Simulation summary

We ran HSE06 ΔSCF on r2SCAN+rVV10 geometries on a C atom (in C3H8ClOSi; bonded to 2 H and 2 C) of the adsorbed product of the step O-Si(nPr)Cl2* + H2O → O-Si(nPr)Cl(OH)* + HCl (earlier: Si(nPr)Cl3 binds at O-H and loses Cl as HCl) on hydroxylated α-cristobalite SiO$_{2}$(101) (single silanols, 4.9 OH/nm²) (coverage = 0.61/nm2) (remark: its lab check passed, but had no case like this; the product may have lower forms) and found that its C 1s XPS binding energy referred to the vacuum level of the surface before adsorption and calibrated to a single measured peak is 290.32 eV.